Computed values

| crystal | space group | theory | remark | result |
|---|---|---|---|---|
| As3B2Ga | P3m1 | r2SCAN | without LO-TO splitting | highest-frequency Γ mode without LO–TO splitting 668 cm^-1 |
| Ga2RhSc3 | P4/mmm | r2SCAN | - | ρλ along the c-axis 21.31 10⁻¹⁶ Ω m² |
| Pd2SnZr | Fm-3m | PBEsol | - | electronic DOS in a window of about ±0.2 eV centered on the Fermi energy 0.438 states/eV per atom; mean carrier speed at the Fermi energy 4.872 10⁵ m/s |
| zinc titanium nitride (ZnTiN2) | I-42d | r2SCAN | - | lattice constant a 4.583 Å; c 9.142 Å; density 4.886 g/cm³; mean NN distance 1.955 Å |